crystal	case	theory	remark	energy of the transition state relative to the neutral dangling bond alone and H2 in the gas [eV]
dangling bond on an N atom bonded to three Ga, near the Al2O3–GaN(0001) interface	1.0 Å into the GaN from interface 2, the N face, (000-1), of GaN against Al2O3, total charge 0, reaction: N• + H2 → N-H + H	r2SCAN+rVV10	one path at one site in one model; the top is that of the reactants' approach, before the bond breaks; not checked against measurements	0.35